First-principles data

## isolated Cr adatom at the A step of stepped Pt(111) (square microfacet)
transition-state theory on r2SCAN+rVV10 with PBEsol's prefactor results
remark: this method missed its lab check on barriers; the slab's magnetism may be an artefact; the prefactor is assumed, and may be tenfold off
step-edge exchange rate per path for adatom descent at 25 °C: 1.9e+06 s⁻¹
step-edge exchange rate per path for adatom descent at 100 °C: 3.2e+07 s⁻¹
step-edge exchange rate per path for adatom descent at 250 °C: 8.2e+08 s⁻¹
step-edge exchange rate per path for adatom descent at 400 °C: 5e+09 s⁻¹

## hafnon (HfSiO4), Al-on-Si substitution complexed with an Al-on-Si substitution, energetically preferred configuration in each charge state
r2SCAN meta-GGA results
remark: not checked against measurements
algebraically smallest eigenvalue of P_ij, the elastic dipole tensor, in the 0 charge state (positive if the crystal expands): 5.8 eV
second-largest principal component of the elastic dipole tensor for charge state 0 (positive if the defect expands the lattice): 11.8 eV
largest principal value of the elastic dipole tensor in charge state 0 (positive for lattice expansion): 24.0 eV

## AlN (aluminum nitride), Sc-on-Al substitution complexed with a N-site vacancy, energetically preferred configuration in each charge state
HSE06 hybrid DFT results
remark: not checked against measurements
acceptor level (-1/0) above E_v: 4.23 eV
∂(ε(0/-1) − E_VBM)/∂P: 9 meV/GPa
pressure dependence of the (0/-1) level depth below E_C, d(E_C − E_T)/dP: 35 meV/GPa

## GaN (gallium nitride), Au-on-Ga substitution, charge 0, spin 1, about Cs symmetry, nucleus: N with 3 Ga at 1.93 to 1.95 Å and 1 Au at 2.20 Å, 2.2 Å from the atom with the most spin, mean of 2 alike
HSE06 hybrid DFT results
remark: the ground state is unsure
¹⁴N principal hyperfine coupling constant (smallest in magnitude): 7.14 MHz
principal component of A(¹⁴N) with the second-largest magnitude: 8.28 MHz
principal ¹⁴N hyperfine coupling constant of largest magnitude: 37.4 MHz
core-polarization contribution to the ¹⁴N isotropic hyperfine coupling constant: -10.5 MHz

## amorphous Ga-Zn-O with Ga:Zn = 1:2, Ga atom (with a share of the trapped electrons; neighbours O at 1.89, 1.90 and 1.95 Å; nearest metal Zn at 2.34 Å; 1.94 Å from the defect) at an O vacancy (charge 0; the missing O was bonded to 2 Ga and 1 Zn; nearest metals Zn at 1.5 Å, Ga at 1.9 Å, Ga at 2.4 Å, Ga at 2.9 Å and Zn at 3.2 Å)
HSE06 ΔSCF on r2SCAN geometries results
remark: not checked against measurements; a learned potential made the glass; includes a lasting rearrangement of the glass
Ga 2p core-level binding energy shift relative to the Ga average in the defect-free film: -1.05 eV

## formation of SiH2Cl* and Cl* from SiH2Cl2* on the Co/Si-terminated CoSi(100) slab with CH2CHCH2 preadsorbed at a surface density of 3.4 nm⁻², surface cell area 1.17 nm²
r2SCAN+rVV10//rev-vdW-DF2 results
remark: the same calculation in rev-vdW-DF2 missed its lab check on clean surfaces' barriers; the saddle has no imaginary mode on a rigid slab; the layer rearranges into a higher form than its reference, and a lower one may exist; the slab's lower magnetic state isn't used
apparent activation energy relative to the gas-phase reactant: -0.88 eV
TS energy shift, covered minus clean surface, gas-referenced: 0.54 eV

## Cu (Fm-3m), randomly distributed Ga_Cu substitutional defects, defect-to-lattice-site ratio 2.9:100, frozen ions, orientationally averaged
r2SCAN + Kubo-Greenwood on PBEsol geometries results
electrical resistivity in the T → 0 limit: 3.0 micro-ohm cm
specific residual resistivity of the defects ρ_0/c: 1.0 μΩ cm per % of sites

## gaseous BMe2(CH2Ph), name: (benzyl)dimethylborane
G0W0@ωB97X-D3(BJ)//ωB97X-D3(BJ) results
negative of the energy of occupied level 13 relative to vacuum, counted from the highest, degenerate levels grouped: 15.4 eV
negative of the energy of occupied level 14 relative to vacuum, counted from the highest, degenerate levels grouped: 17.0 eV
negative of the energy of occupied level 15 relative to vacuum, counted from the highest, degenerate levels grouped: 19.0 eV
negative of the energy of occupied level 16 relative to vacuum, counted from the highest, degenerate levels grouped: 19.6 eV